Ba3SrRu2O9 (space group C2/c), (021) surface by r²SCAN (remark: may be polar) -> surface energy per unit area 0.98 J m⁻²